formula & case & functional & remark & result \\
\hline
α-cristobalite SiO2(101) with 4.9 single silanols per nm² & etch step (*O)3SiF + HF(g) + NH3(g) → (*O)2SiF2 + *OH + NH3(g) (HF breaking the Si-O back bond, with NH3 as the proton's relay), 1.63 nm² cell & r2SCAN+rVV10 & this method missed its lab check on barriers; a better way to the gas may need less & overall activation energy with desorption included, taken as the largest climb from any state to a later one 1.73 eV \\
Cl diffusion into the Al/Ni-terminated NiAl(110) surface & chlorine at 1.4 atoms/nm², surface-to-subsurface, from the lowest-energy surface site to the lowest-energy site 2.15–4.3 Å deep & rev-vdW-DF2 & not checked against measurements; the saddle leads to a state with a displaced host atom & Ea (overall, without ZPE) 6.66 eV; ΔE_ZPE (transition state minus initial state) 0.01 eV \\
fluorinated m-HfO2(-111), F areal density 18.3 × 10¹⁴ cm⁻² & ligand transfer F* + Zn(CH3)2 → CH3* + ZnF(CH3), which hands CH3 to a top Hf atom (originally bonded to 5 F and 3 O), 1.31 nm² surface cell & rev-vdW-DF2//r2SCAN+rVV10 & r2SCAN+rVV10 missed its lab check on barriers; a lower path may exist; a more strongly bound state lies off this path; the starting site has a lower form; the surface is metastable, as it has a lower form & overall activation energy with desorption included, taken as the largest climb from any state to a later one 1.52 eV \\